First-principles data

| formula | system | functional | remark | result |
|---|---|---|---|---|
| amorphous InGaZnO4 | O atom (bonded to 1 In, 1 Ga and 1 Zn; to 1 In, 1 Ga and 2 Zn without the defect; 3.11 Å from the defect) at interstitial H (charge -1; as a hydroxyl; nearest metals Zn at 2.2 Å, Zn at 2.4 Å, In at 2.8 Å, Ga at 2.9 Å and Zn at 3.1 Å) | LAK on r²SCAN geometries | such values missed their lab check; a learned potential made the glass; metals trap two of the electrons, and in HSE06 such forms are almost never as stable as charge +1; includes a lasting rearrangement of the glass | ¹⁷O quadrupolar coupling constant C_Q 4.62 MHz |
| non-crystalline In–Ga–Zn oxide with [In]:[Ga]:[Zn] = 2:1:3 | O atom (bonded to 3 In; to 4 In without the defect; 2.49 Å from the defect) at interstitial H (charge -1; as a hydroxyl; nearest metals Zn at 2.4 Å, Zn at 2.6 Å, In at 2.7 Å, In at 2.7 Å and Zn at 2.8 Å) | DFT (r2SCAN) | such values missed their lab check; a learned potential made the glass; it may ionize in a larger cell; metals trap two of the electrons, and in HSE06 such forms are almost never as stable as charge +1; includes a lasting rearrangement of the glass | ¹⁷O quadrupolar coupling constant C_Q 4.50 MHz; electric field gradient asymmetry parameter 0.44 |
| amorphous In-Ga-Zn oxide (In:Ga:Zn = 5:1:3) | O atom (bonded to 4 In; 3.89 Å from the defect) at an O vacancy holding one H (charge +1; as H on metal; the missing O was bonded to 3 In and 1 Zn; nearest metals In at 2.0 Å, In at 2.2 Å, Zn at 2.2 Å, In at 2.7 Å and In at 3.5 Å) | DFT (r2SCAN) | such values missed their lab check; a learned potential made the glass | ¹⁷O quadrupolar coupling constant C_Q 1.01 MHz; electric field gradient asymmetry parameter 0.29 |
| non-crystalline In–Ga–Zn oxide with [In]:[Ga]:[Zn] = 2:1:1 | O atom (bonded to 2 In and 1 Zn; 2.87 Å from the defect) at interstitial H (charge +1; as a hydroxyl; nearest metals Zn at 2.5 Å, Ga at 2.5 Å, In at 2.6 Å, Ga at 2.7 Å and In at 2.8 Å) | LAK on r²SCAN geometries | such values missed their lab check; a learned potential made the glass | ¹⁷O quadrupolar coupling constant C_Q 4.84 MHz |
| non-crystalline In–Ga–Zn oxide with [In]:[Ga]:[Zn] = 4:2:3 | O atom (bonded to 2 In and 2 Zn at 1.95 to 2.26 Å), non-defective cell, melt-quench realization 2 | LAK on r²SCAN geometries | such values missed their lab check; a learned potential made the glass | ¹⁷O quadrupolar coupling constant C_Q -1.79 MHz |
| amorphous In-Ga-Zn oxide (In:Ga:Zn = 1:3:2) | O atom (neighbours Ga at 1.75 Å (which has 3 O), Ga at 1.86 Å (4 O); 2.83 Å from the defect) at an O vacancy holding one H (charge +1; as H on metal; the missing O was bonded to 2 Ga and 1 Zn; nearest metals Ga at 1.9 Å, Zn at 1.9 Å, Ga at 2.4 Å, Ga at 3.7 Å and Zn at 3.9 Å) | LAK on r²SCAN geometries | such values missed their lab check; a learned potential made the glass | ¹⁷O quadrupolar coupling constant C_Q -5.54 MHz; electric field gradient asymmetry parameter 0.80 |
| non-crystalline In–Ga–Zn oxide with [In]:[Ga]:[Zn] = 10:1:1 | O atom (bonded to 2 In and 1 Ga at 1.92 to 2.23 Å), non-defective cell, melt-quench realization 3 | r²SCAN with semicore states | such values missed their lab check; a learned potential made the glass | ¹⁷O quadrupolar coupling constant C_Q 5.10 MHz |
| non-crystalline In–Ga–Zn oxide with [In]:[Ga]:[Zn] = 1:1:2 | O atom (bonded to 3 In; to 3 In and 1 Zn without the defect; 2.02 Å from the defect) at an O vacancy (charge +2; the missing O was bonded to 2 In and 2 Zn; nearest metals In at 2.0 Å, Zn at 2.4 Å, In at 2.5 Å, Zn at 3.2 Å and Zn at 3.3 Å) | DFT (r2SCAN) | such values missed their lab check; a learned potential made the glass; includes a lasting rearrangement of the glass | ¹⁷O quadrupolar coupling constant C_Q 5.86 MHz; electric field gradient asymmetry parameter 0.77 |
| am-Ga$_2$O$_3$ | O atom (bonded to 3 Ga at 1.88 to 1.98 Å), non-defective cell, melt-quench realization 4 | HSE06 on r²SCAN geometries | such values missed their lab check; a learned potential made the glass | ¹⁷O quadrupolar coupling constant C_Q 6.90 MHz |
| non-crystalline In–Ga–Zn oxide with [In]:[Ga]:[Zn] = 1:2:1 | O atom (bonded to 2 Ga and 1 Zn; to 3 Ga and 1 Zn without the defect; 3.98 Å from the defect) at interstitial H (charge -1; as a hydroxyl; nearest metals Zn at 2.4 Å, Ga at 2.5 Å, Zn at 2.6 Å, Ga at 2.7 Å and Zn at 2.7 Å) | HSE06 on r²SCAN geometries | such values missed their lab check; a learned potential made the glass; it may ionize in a larger cell; metals trap two of the electrons, and in HSE06 such forms are almost never as stable as charge +1 | ¹⁷O quadrupolar coupling constant C_Q 4.24 MHz |
| non-crystalline In–Ga–Zn oxide with [In]:[Ga]:[Zn] = 5:1:6 | O atom (bonded to 1 In, 1 Ga and 1 Zn; 3.91 Å from the defect) at an O vacancy (charge 0; the missing O was bonded to 2 In and 1 Ga; nearest metals Ga at 1.5 Å, In at 1.8 Å, Zn at 3.2 Å, In at 3.3 Å and Zn at 3.4 Å) | DFT (r2SCAN) | such values missed their lab check; a learned potential made the glass; includes a lasting rearrangement of the glass | ¹⁷O quadrupolar coupling constant C_Q -4.80 MHz; electric field gradient asymmetry parameter 0.89 |
| a-GaZnO (Ga:Zn = 5:1) | O atom (bonded to 3 Ga; 2.56 Å from the defect) at interstitial H (charge -1; as H on metal; nearest metals Ga at 1.7 Å, Ga at 2.0 Å, Ga at 2.2 Å, Ga at 2.7 Å and Ga at 2.9 Å) | LAK on r²SCAN geometries | such values missed their lab check; a learned potential made the glass; usually not the lowest form at this charge | ¹⁷O quadrupolar coupling constant C_Q 5.99 MHz |